Computed values

According to RPBE, L12 AlZr3 has a H adsorption energy (RPBE) of -0.90 eV and a relative adsorption energy Ead(H) − Ead(OH) at the RPBE level of 1.03 eV.

According to RPBE, a (100) slab of BNaPd3 (Pm-3m, cubic) has a H adsorption energy (RPBE) of -0.17 eV.

At the RPBE level, the (100) surface of A15 Mo3Si (Pm-3n) shows a H adsorption energy (RPBE) of -0.73 eV, a *OH adsorption energy ΔE from RPBE of -1.018 eV and a relative adsorption energy Ead(H) − Ead(OH) at the RPBE level of 0.29 eV.

At the RPBE level, Ni3Sb4Sm3 (I-43d, cubic) shows a H adsorption energy (RPBE) of -0.491 eV.

At the RPBE level, the (100) surface of Co2MnSb (P4/mmm) (slab: large) shows a H adsorption energy (RPBE) of -0.21 eV, a S adsorption energy (RPBE) of -1.29 eV and a RPBE adsorption energy difference E_ads(H) − E_ads(S) of 1.08 eV.

At the RPBE level, a (130) slab of CNb2SiZr (Cmcm, orthorhombic) shows a H adsorption energy (RPBE) of -1.07 eV.

According to RPBE, a (001) slab of Co5Ga6 (Immm, orthorhombic) has a H adsorption energy (RPBE) of -0.18 eV, a *OH adsorption energy ΔE from RPBE of 0.30 eV and a relative adsorption energy Ead(H) − Ead(OH) at the RPBE level of -0.49 eV.

According to RPBE, a (010) slab of Co6FeMn5 (Cmmm, orthorhombic) has a H adsorption energy (RPBE) of -0.65 eV, a Cl adsorption energy (RPBE) of -1.48 eV and a RPBE adsorption energy difference E_ads(H) − E_ads(Cl) of 0.83 eV.